PBEsol predicts that ordered In<sub>0.5</sub>Ga<sub>0.5</sub>Al<sub>2</sub>NP<sub>2</sub> (space group Cm, No. 8) (remark: doubtful) has an average high-frequency dielectric constant of 8.826 and a static refractive index n(0) averaged over directions of 2.971.